amorphous Ga-Zn mixed oxide with a molar Ga-to-Zn ratio of 5:1, Ga atom (bonded to 4 O; 3.51 Å from the defect) at an O vacancy (charge 0; the missing O was bonded to 3 Ga; nearest metals Ga at 1.5 Å, Ga at 1.8 Å, Ga at 2.4 Å, Zn at 3.2 Å and Ga at 3.5 Å) by r2SCAN meta-GGA (remark: such values missed their lab check; a learned potential made the glass; the sign means little, as η is near 1) -> quadrupole coupling C_Q of ⁷¹Ga -21.1 MHz, field-gradient asymmetry η 0.98
amorphous In-Ga mixed oxide with a molar In-to-Ga ratio of 1:5, Ga atom (bonded to 4 O; 3.47 Å from the defect) at an O vacancy (charge 0; the missing O was bonded to 1 In and 2 Ga; nearest metals Ga at 1.4 Å, In at 1.7 Å, Ga at 2.6 Å, Ga at 3.5 Å and Ga at 3.5 Å) by r2SCAN meta-GGA (remark: such values missed their lab check; a learned potential made the glass; includes a lasting rearrangement of the glass) -> quadrupole coupling C_Q of ⁷¹Ga 11.7 MHz, field-gradient asymmetry η 0.76
amorphous Ga-Zn mixed oxide with a molar Ga-to-Zn ratio of 1:1, Ga atom (neighbours O at 1.86, 1.89, 2.02 and 2.21 Å; H at 1.59 Å; nearest metal Ga at 2.84 Å; 1.59 Å from the defect) at an O vacancy holding two H (charge 0; as two H on metals; the missing O was bonded to 2 Ga and 1 Zn; nearest metals Ga at 1.8 Å, Ga at 2.1 Å, Zn at 2.1 Å, Ga at 3.5 Å and Zn at 3.7 Å) by r2SCAN meta-GGA (remark: such values missed their lab check; a learned potential made the glass; the sign means little, as η is near 1) -> quadrupole coupling C_Q of ⁷¹Ga 24.0 MHz, field-gradient asymmetry η 0.91
amorphous In-Ga mixed oxide with a molar In-to-Ga ratio of 1:1, Ga atom (with a share of the trapped electrons; neighbours O at 1.86, 1.87 and 1.91 Å; nearest metal In at 2.60 Å; 4.75 Å from the defect) at interstitial H (charge -1; as a hydroxyl; nearest metals In at 2.4 Å, Ga at 2.6 Å, In at 2.8 Å, Ga at 3.1 Å and Ga at 3.3 Å) by r2SCAN meta-GGA (remark: such values missed their lab check; a learned potential made the glass; metals trap two of the electrons, and in HSE06 such forms are almost never as stable as charge +1) -> quadrupole coupling C_Q of ⁷¹Ga -8.5 MHz, field-gradient asymmetry η 0.52
amorphous In-Ga oxide (In:Ga = 1:2), Ga atom (bonded to 5 O at 1.85 to 2.11 Å) (the lower in coupling of 2 such), defect-free, quenched sample 3 by r2SCAN meta-GGA (remark: such values missed their lab check; a learned potential made the glass) -> quadrupole coupling C_Q of ⁷¹Ga -14.7 MHz, field-gradient asymmetry η 0.55
amorphous Ga2O3, Ga atom (with a share of the trapped electrons; neighbours O at 1.87, 1.87 and 1.92 Å; nearest metal Ga at 2.33 Å; 2.49 Å from the defect) at interstitial H (charge -1; as a hydroxyl; nearest metals Ga at 2.5 Å, Ga at 2.5 Å, Ga at 2.8 Å, Ga at 2.9 Å and Ga at 3.1 Å) by LAK on r²SCAN geometries (remark: such values missed their lab check; a learned potential made the glass; metals trap two of the electrons) -> quadrupole coupling C_Q of ⁷¹Ga -25.1 MHz, field-gradient asymmetry η 0.36
amorphous multicomponent oxide with In, Ga and Zn cations in a mole ratio of 1:4:1, Ga atom (bonded to 4 O; 2.64 Å from the defect) at interstitial H (charge -1; as H on metal; nearest metals Ga at 1.7 Å, Ga at 1.8 Å, Ga at 2.6 Å, Zn at 2.7 Å and In at 3.1 Å) by LAK on r²SCAN geometries (remark: such values missed their lab check; a learned potential made the glass; usually not the lowest form at this charge) -> quadrupole coupling C_Q of ⁷¹Ga 11.7 MHz
amorphous Ga-Zn mixed oxide with a molar Ga-to-Zn ratio of 2:1, Ga atom (bonded to 4 O; 2.97 Å from the defect) at interstitial H (charge -1; as H on metal; nearest metals Ga at 1.5 Å, Ga at 2.5 Å, Ga at 2.8 Å, Ga at 3.0 Å and Ga at 3.1 Å) by HSE06 on r²SCAN geometries (remark: such values missed their lab check; a learned potential made the glass; usually not the lowest form at this charge) -> quadrupole coupling C_Q of ⁷¹Ga -21.0 MHz